Calculated properties

Task: estimate the r2SCAN+rVV10 result for RbK2Au3Sb2 [R-3m].
Answer: heat of formation -0.52 eV/atom

Q: What does r²SCAN give for β1-NiZn?
A: The heat of formation is -0.25 eV/atom.

Task: estimate the r²SCAN result for TaGe [P213].
Answer: heat of formation -0.32 eV/atom

Task: estimate the r²SCAN result for LiBa2ZnFeN3 [Cc].
Answer: heat of formation -0.52 eV/atom

Task: estimate the r²SCAN result for Cu2MnSiTe4 [I-42m].
Answer: heat of formation -0.23 eV/atom

Q: What does r²SCAN give for MgZr3Zn4 [I4/mmm]?
A: The heat of formation is -0.29 eV/atom.

Task: estimate the r²SCAN result for Mn6SiB2 [Immm].
Answer: heat of formation -0.24 eV/atom

Q: What does r2SCAN+rVV10 give for Ti5Te4 [I4/m]?
A: The heat of formation is -0.80 eV/atom.

Q: What does r2SCAN+rVV10 give for Hf2(CN2)N2 [P-3m1]?
A: The heat of formation is -1.34 eV/atom.

Q: What does r²SCAN give for Ti2Mn4Al3 [I4/mmm]?
A: The heat of formation is -0.26 eV/atom.

Task: estimate the r²SCAN result for Ho6NiSe5 [C2/m].
Answer: heat of formation -1.80 eV/atom

Q: What does r2SCAN+rVV10 give for Rb2TeSe2 [Cmc21]?
A: The heat of formation is -0.99 eV/atom.

Q: What does r²SCAN give for Pd5InAs [P4/mmm]?
A: The heat of formation is -0.53 eV/atom.

Task: estimate the r²SCAN result for Ga2SiS [I-42d].
Answer: heat of formation -0.34 eV/atom

Task: estimate the r2SCAN0 result for LaMoO4 [C2/c].
Answer: heat of formation -2.91 eV/atom

Task: estimate the HSE result for YBO3 [Pnma].
Answer: heat of formation -3.19 eV/atom

Q: What does r²SCAN give for LiCo2Ni5 [Fmm2]?
A: The heat of formation is 0.02 eV/atom.

Q: What does r²SCAN give for zinc-blende AlN?
A: The heat of formation is -1.62 eV/atom.
As measured, AlN (P63mc) has a formation enthalpy of -76.5 kcal/mol (298 K).

Q: What does r2SCAN+rVV10 give for NH3 [P213]?
A: The heat of formation is -0.36 eV/atom.

Q: What does r²SCAN give for Mg3NF3 [Pm-3m]?
A: The heat of formation is -2.81 eV/atom.

Q: What does r2SCAN+rVV10 give for Sn3Se4 [R-3m]?
A: The heat of formation is -0.42 eV/atom.

Task: estimate the r²SCAN result for TaWB2 [Amm2].
Answer: heat of formation -0.64 eV/atom

Q: What does r2SCAN+rVV10 give for CaV2O4 [Pnma]?
A: The heat of formation is -2.93 eV/atom.

Task: estimate the r²SCAN result for Hf5ZrN5 [C2/m].
Answer: heat of formation -1.75 eV/atom

Q: What does r²SCAN give for LaHfCo6B4 [Pmmm]?
A: The heat of formation is -0.36 eV/atom.

Q: What does r²SCAN give for Hf2ZrB6 [P6/mmm]?
A: The heat of formation is -1.07 eV/atom.

Task: estimate the r2SCAN+rVV10 result for CuInTeS [I212121].
Answer: heat of formation -0.44 eV/atom

Q: What does r²SCAN give for Ta2Cr2C3 [C2/m]?
A: The heat of formation is -0.40 eV/atom.

Task: estimate the r²SCAN result for DyMgIn [P-62m].
Answer: heat of formation -0.51 eV/atom

Task: estimate the r²SCAN result for LaNiAl6 [P4/mmm].
Answer: heat of formation -0.46 eV/atom

Q: What does r2SCAN+U give for HfVI6 [P-31m]?
A: The heat of formation is -0.95 eV/atom.

Task: estimate the r²SCAN result for Pd15Cu4Cd [P4/mmm].
Answer: heat of formation -0.10 eV/atom